Computed values

| Compound | Space group | System | Theory | Remark | Result | measured |
|---|---|---|---|---|---|---|
| Zr4S4TeSe3 | - | sheet | GGA-PBEsol | - | nearest-neighbor distance averaged over all atoms 2.601 angstrom; separation of the outermost nuclei along the surface normal 3.312 angstrom; cell length a 7.415 angstrom; mean interatomic distance between selenium and its 3 nearest neighbouring atoms 2.685 angstrom; mean interatomic distance between tellurium and its 3 nearest neighbouring atoms 2.904 angstrom | - |
| Pd2Si | Pnma | neutral Pd vacancy (4-fold site), 24-atom cell, Pd-rich | GGA-PBE | doubtful: it includes the strain energy of another functional's geometry | ΔE$_f$ 1.43 eV | - |
| InBi$_2$SbS$_2$Te$_4$ | - | free-standing 2D crystal | GGA-PBE | doubtful | VBM depth below vacuum 5.24 eV | - |
| TaHfC$_2$ | R$\bar{3}$m, rhombohedral | - | GGA-PBEsol | - | cell length a 3.190 angstrom; c 15.68 angstrom; calculated density 13.82 g/cc; nearest-neighbor distance averaged over all atoms 2.244 angstrom; minimum atomic pair distance r$_{min}$ 2.230 angstrom | Ta0.5Hf0.5C (alloy, rock salt, Fm-3m): density = 13.6 g/cm³ (X-ray diffraction) |
| MnP-type PdGe | Pnma, orthorhombic | (010) face, film 7.1 angstroms in thickness | GGA-PBEsol | - | nearest-neighbor distance averaged over all atoms 2.451 angstrom; distance between the top and bottom atomic planes of the slab 5.170 angstrom; minimum atomic pair distance r$_{min}$ 2.427 angstrom | - |
| SnHgS2 | R3m | sheet, 3 layers | rev-vdW-DF2 | - | energy of cleavage 1.17 J/m^2 | - |
| alpha-Si$_3$N$_4$ | P31c, trigonal | V$_{\mathrm{N}}^{0}$ center (site 2 of 4), cell size N$_{atoms}$ = 28 | GGA-PBEsol | - | average displacement of first-nearest-neighbor atoms away from the defect site -0.076 angstrom; largest host-atom relaxation distance 0.082 angstrom | - |
| ordered In$_{0.5}$Ga$_{0.5}$N | P3m1, trigonal | (11$\bar{2}$0) face, film 8.4 angstroms in thickness | r2SCAN+D4 | - | E$_{vac}$ − E$_{CBM}$ 4.50 eV | - |